Simulation summary

Formula, Case, Method, Remark, Result
"Mo(110) surface reaction step CH3CH2OH(s) + N(CH3)2(s) → HN(CH3)2(s) + CH3CH2O(s), with (s) denoting an adsorbed surface species", -, RPBE//rev-vdW-DF2, not checked against measurements, reaction energy (each species adsorbed separately) -0.93 eV
cyclo[CCH2CH2CHCHCH2CH2CH]* + O* → cyclo[CCCH2CH2CHCHCH2CH2]* + OH* on Ru(0001), -, optB88-vdW//rev-vdW-DF2, not checked against measurements, reaction energy (each species adsorbed separately) 0.14 eV
dissociation step *CNH → *NH + *C on the (111) facet of Ir, -, RPBE//rev-vdW-DF2, not checked against measurements, reaction energy (each species adsorbed separately) 0.11 eV
a-SiO2 (4.1 OH/nm²), "reaction [C2H3O2]* + Ru(cymene)(chd) → [C2H3O2]Ru(cymene)* + chd (Ru(cymene)(chd) = (1,3-cyclohexadiene)(p-cymene)ruthenium) at a full inhibitor layer of acetic acid (bound by AcOH + OH* → C2H3O2* + H2O; 3.4 per nm²), less one molecule per cell,, A = 1.45 nm² per cell", optB88-vdW//r²SCAN+rVV10, not checked against measurements; one patch of a glass that a learned potential made; the slab has a lower form, reaction energy (from the separated reactants to the separated products) 1.33 eV